{"formula": "Ca2Mg3Ir", "sg": "P6_3/mmc", "xc": "r²SCAN", "electronic density of states near the Fermi level (within about 0.4 eV) [states/eV per atom]": 0.562}
{"formula": "Hf2Zr3Sb3", "sg": "P63/mcm", "xc": "r2SCAN+SOC", "electronic density of states near the Fermi level (within about 0.4 eV) [states/eV per atom]": 0.777}
{"formula": "NiZnAs", "sg": "F-43m", "case": "In substituting for Zn, 1 in 8", "xc": "HSE06", "electronic density of states near the Fermi level (within about 0.4 eV) [states/eV per atom]": 0.322}
{"formula": "Sc2SnAs", "sg": "R-3m", "case": "substitutional Hf impurity at the Sc site, substituted fraction x = 1/14", "xc": "r2SCAN+SOC", "electronic density of states near the Fermi level (within about 0.4 eV) [states/eV per atom]": 0.367}
{"formula": "Zr3PdNi3As4", "sg": "Pm", "case": "neutral missing As atom (next to 2 Ni, 2 Pd and 3 Zr), calculated in a cell of 33 atoms", "xc": "r2SCAN+rVV10", "electronic density of states near the Fermi level (within about 0.4 eV) [states/eV per atom]": 0.444}
{"formula": "In4PSb3", "sg": "R3m", "case": "neutral Sb vacancy (site 2 of 3), 32-atom cell", "xc": "TM", "electronic density of states near the Fermi level (within about 0.4 eV) [states/eV per atom]": 0.152}
{"formula": "TiMo5Al2", "sg": "P-4m2", "case": "substitutional Ge impurity at the Al site, substituted fraction x = 1/8", "xc": "HSEsol", "electronic density of states near the Fermi level (within about 0.4 eV) [states/eV per atom]": 0.397}
{"formula": "HfTaS2Te2", "sg": "P3m1", "case": "substitutional As impurity at the S site (next to 3 Ta), substituted fraction x = 1/8", "xc": "r2SCAN+D3(BJ)", "electronic density of states near the Fermi level (within about 0.4 eV) [states/eV per atom]": 0.419}
{"formula": "RuIr3Si2", "sg": "Pmc21", "case": "Pt substituting for Ir (next to 6 Ir, 2 Ru and 5 Si), 1 in 12", "xc": "r2SCAN+rVV10", "electronic density of states near the Fermi level (within about 0.4 eV) [states/eV per atom]": 0.456}
{"formula": "Zr5Al3", "sg": "I4/mcm", "xc": "OFR2", "electronic density of states near the Fermi level (within about 0.4 eV) [states/eV per atom]": 1.093}
{"formula": "Mo4Al3", "sg": "I4/mmm", "xc": "r2SCAN+SOC", "electronic density of states near the Fermi level (within about 0.4 eV) [states/eV per atom]": 0.494}
{"formula": "HfCo3Al2", "sg": "P-3m1", "xc": "HSE06", "electronic density of states near the Fermi level (within about 0.4 eV) [states/eV per atom]": 0.352, "spin polarisation in the vicinity of the Fermi level [%]": 4.26, "largest on-site spin moment [μB]": 1.083}
{"formula": "UCoGa5", "sg": "P4/mmm", "xc": "r²SCAN", "electronic density of states near the Fermi level (within about 0.4 eV) [states/eV per atom]": 0.710}
{"formula": "U2MoWN8", "sg": "I4/mmm", "xc": "r²SCAN", "electronic density of states near the Fermi level (within about 0.4 eV) [states/eV per atom]": 0.442, "frequency of the highest optical mode at Γ in the computed cell [cm⁻¹]": 737.5}
{"formula": "Y4CS3", "sg": "I4/mmm", "case": "substitutional Cl impurity at the S site (site 1 of 2), substituted fraction x = 1/12", "xc": "mBEEF", "electronic density of states near the Fermi level (within about 0.4 eV) [states/eV per atom]": 0.309}
{"formula": "Sc3PdGa5", "sg": "P-62m", "case": "substitutional Pb impurity at the Ga site (12-fold site), 10% Pb substitution", "xc": "r²SCAN", "electronic density of states near the Fermi level (within about 0.4 eV) [states/eV per atom]": 0.332}
{"formula": "Hf4CuZn", "sg": "P4/mmm", "case": "substitutional Pt impurity at the Cu site, substituted fraction x = 1/4", "xc": "GGA-PBEsol", "electronic density of states near the Fermi level (within about 0.4 eV) [states/eV per atom]": 0.673}
{"formula": "Ta3Pd2", "sg": "I4/mmm", "xc": "v2-sregTM", "electronic density of states near the Fermi level (within about 0.4 eV) [states/eV per atom]": 0.733}
{"formula": "Y3Sc3IrTe2", "sg": "P31m", "case": "neutral interstitial N atom, calculated in a cell of 27 atoms", "xc": "BLYP", "electronic density of states near the Fermi level (within about 0.4 eV) [states/eV per atom]": 0.871}
{"formula": "Sc5As4Se", "sg": "C2/m", "xc": "AM05", "electronic density of states near the Fermi level (within about 0.4 eV) [states/eV per atom]": 0.234}
{"formula": "BaPd3Ge", "sg": "Imma", "xc": "mBEEF", "electronic density of states near the Fermi level (within about 0.4 eV) [states/eV per atom]": 0.393}
{"formula": "Y2RhAl8", "sg": "P4/mmm", "case": "Zn substituting for Al (site 3 of 3), 6.25% Zn", "xc": "rev-vdW-DF2", "electronic density of states near the Fermi level (within about 0.4 eV) [states/eV per atom]": 0.303}
{"formula": "WCo2Pt", "sg": "I-4m2", "xc": "GGA-PBEsol", "electronic density of states near the Fermi level (within about 0.4 eV) [states/eV per atom]": 0.980, "spin polarisation in the vicinity of the Fermi level [%]": -32.58, "largest on-site spin moment [μB]": 0.955}
{"formula": "La4O", "sg": "R-3m", "xc": "HSE06", "electronic density of states near the Fermi level (within about 0.4 eV) [states/eV per atom]": 0.909}